compound & symmetry & system & method & remark & result & experiment \\
\hline
ordered CdSn0.5Si0.5O3 & No. 146 & - & AM05 & doubtful & hole effective mass mh* harmonically averaged over directions 1.853 m_e & - \\
TlInTe5 & No. 82 & - & LDA (VWN) & - & hole effective mass mh* harmonically averaged over directions 0.196 m_e & - \\
Li3Ga2AlO6 & No. 12 & - & DFT-PBEsol & - & hole effective mass mh* harmonically averaged over directions 1.605 m_e; GH 88.58 GPa; E_VRH 219.0 GPa & - \\
Ge2SnN4 & No. 6 & - & DFT-PBEsol & doubtful & hole effective mass mh* harmonically averaged over directions 2.940 m_e & - \\
red HgI2 & - & - & GLLB-SC & - & hole effective mass mh* harmonically averaged over directions 0.500 m_e & HgI2 (phase not stated): hole mass = 1.03 m_e (single crystal, in the basal plane, 1.2 K, cyclotron resonance) \\
GeSb2SeTe3 & No. 160 & - & DFT (LDA) & doubtful: the gap is so narrow that the bands may be inverted & hole effective mass mh* harmonically averaged over directions 0.075 m_e & - \\
PbSe & - & free-standing 2D crystal & DFT-PBE & - & hole effective mass mh* harmonically averaged over directions 0.131 m_e & - \\
ordered Ta0.5Nb0.5N & No. 5 & - & DFT-PBEsol & doubtful & hole effective mass mh* harmonically averaged over directions 0.783 m_e & - \\
ZrGeO4 & Cmmm & - & SCAN & - & hole effective mass mh* harmonically averaged over directions 1.684 m_e & - \\
Tl6SiGeF14 & Cmmm & - & DFT-r2SCAN & doubtful & hole effective mass mh* harmonically averaged over directions 1.191 m_e & - \\
ordered W0.5Mo0.5STe & No. 8 & - & rev-vdW-DF2 & - & hole effective mass mh* harmonically averaged over directions 1.535 m_e & - \\
Hf2ZrSnO8 & No. 121 & - & DFT-PBE & - & hole effective mass mh* harmonically averaged over directions 1.587 m_e; highest phonon frequency at q = 0 for the cell used in the calculation 689.3 cm⁻¹ & - \\
SnSi11 & No. 5 & - & DFT-PBE & - & hole effective mass mh* harmonically averaged over directions 0.211 m_e & - \\
K4AgAuAs2 & No. 12 & - & DFT-PBE & - & hole effective mass mh* harmonically averaged over directions 1.540 m_e & - \\
ScCdInO4 & No. 160 & - & DFT (LDA) & - & hole effective mass mh* harmonically averaged over directions 2.019 m_e; GH 37.99 GPa; E_VRH 105.6 GPa; elastic constant C11 227.8 GPa; elastic constant C12 152.3 GPa & - \\
cubic double perovskite Sr2NiWO6 & - & - & SCAN & doubtful & hole effective mass mh* harmonically averaged over directions 0.660 m_e & - \\
ordered Cd0.75Zn0.25Te0.25Se0.75 & No. 160 & - & PBE+D3(BJ) & - & hole effective mass mh* harmonically averaged over directions 0.154 m_e & - \\
Li2CdGeS4 & No. 31 & - & DFT-r2SCAN & - & hole effective mass mh* harmonically averaged over directions 0.839 m_e & - \\
Cs2PO3F & Pnma & - & DFT-r2SCAN & doubtful & hole effective mass mh* harmonically averaged over directions 6.779 m_e & - \\
YSc2GaAlN5 & No. 8 & - & DFT-PBEsol & - & hole effective mass mh* harmonically averaged over directions 0.527 m_e; mixing enthalpy with respect to Cm Y3GaAlN5 and Cm Sc3GaAlN5 26.82 meV/atom & - \\
ordered Li2S0.5Se0.5 & No. 166 & - & revTPSS & - & hole effective mass mh* harmonically averaged over directions 0.648 m_e & - \\
Ca2AsCl & P3m1 & - & DFT-PBE & doubtful & hole effective mass mh* harmonically averaged over directions 1.014 m_e & - \\
4H-PbI2 & No. 186 & free-standing 2D crystal, 1 ML & r2SCAN+D3(BJ) & - & hole effective mass mh* harmonically averaged over directions 1.205 m_e & - \\
I-Cu2WS4 & - & - & PBE+D3(BJ) & - & hole effective mass mh* harmonically averaged over directions 0.938 m_e & - \\
ordered Sn0.5Ge0.5Se & No. 11 & - & SCAN & - & hole effective mass mh* harmonically averaged over directions 0.238 m_e & - \\
ordered Sn0.5Ge0.5S & No. 26 & free-standing 2D crystal, 3-layer stack & rev-vdW-DF2 & - & hole effective mass mh* harmonically averaged over directions 0.417 m_e & - \\
ordered CdSe0.2Te0.8 & No. 160 & - & DFT-r2SCAN & - & hole effective mass mh* harmonically averaged over directions 0.211 m_e & - \\
Mo2S3Se & P21/m & sheet, 1 layer & optB88-vdW & doubtful & hole effective mass mh* harmonically averaged over directions 0.633 m_e & - \\
MgZnSe2 & P3m1 & - & DFT-PBE & - & hole effective mass mh* harmonically averaged over directions 0.346 m_e & - \\
In2GaAl2P5 & R3m & - & revPBE+D3(BJ) & - & hole effective mass mh* harmonically averaged over directions 0.242 m_e & - \\
NaYSeS & No. 8 & - & DFT-r2SCAN & - & hole effective mass mh* harmonically averaged over directions 0.574 m_e; highest phonon frequency at q = 0 for the cell used in the calculation 258.8 cm⁻¹; mixing enthalpy with respect to R-3m NaYS2 and R-3m NaYSe2 5.681 meV/atom & - \\
CuAlHfTiO6 & R3 & - & BLYP & doubtful & hole effective mass mh* harmonically averaged over directions 5.234 m_e & - \\